Computed values

We ran r²SCAN+rVV10 on Cu<sub>2</sub>Ge<sub>2</sub>Te<sub>3</sub> in P3<sub>2</sub>, No. 145 and found that its volumetric mass density is 6.01 g cm⁻³, its energy relative to the most stable decomposition products is 24 meV/atom, its energy of cohesion is 3.49 eV/atom and its density of states at the Fermi level is 0.07 per eV per atom.

We ran r2SCAN meta-GGA on ScTa<sub>6</sub>Ge in P4/nmm, No. 129 and found that its E<sub>f</sub> is -0.17 eV/atom.